First-principles data

When Sb substituting for Ge (site 2 of 3) in Sn3Ge5 (Fmm2) (1 in 20) is calculated with DFT (r2SCAN), the DOS within ~0.4 eV of E_F is 0.135 states/eV per atom.

When neutral Sn_Ca in Ca3CoIn3Sn2 (P-62m) (supercell size: 27 atoms) is calculated with vdW-DF2, the DOS within ~0.4 eV of E_F is 0.425 states/eV per atom.